{"formula": "CoAl", "sg": "R-3m", "case": "+0.5% biaxial strain in the (0001) plane", "xc": "PET-OMat-S (machine-learned potential)", "mean atomic volume [Å3/atom]": 12.9}
{"formula": "W2SSe2Te", "sg": "P3m1, trigonal", "case": "ordered, space group P3m1, 13% unlike pairs", "xc": "r²SCAN+D3(BJ)", "remark": "doubtful: a label or description may not fit the structure that was computed", "theoretical electronic band gap [eV]": 0.78}